First-principles data

Calculations on Pb2TiSnO6 (P4/mmm) with PBE yield a cell volume per atom of 13.2 Å3/atom.